Crystal, Symmetry, Case, Method, Remark, Result
In4Sc2Ag5Pd, I4mm, -, PBEsol, -, formation energy from the elements -0.24 eV per atom
IrPt₂Sc₄Zn, R3̄m, "substitutional Zr on the Sc site (ZrSc) (8-fold site), 1 out of 16", optPBE-vdW, -, average DOS within approximately ±0.4 eV of the Fermi level 0.682 states/eV per atom
Ti2NbAl3, Cmmm, -, optB86b-vdW, doubtful: it includes the strain energy of another functional's geometry, formation energy from the elements -0.40 eV per atom
Cu₁₀MgSr, Pmmm, -, HSE06, -, average DOS within approximately ±0.4 eV of the Fermi level 0.278 states/eV per atom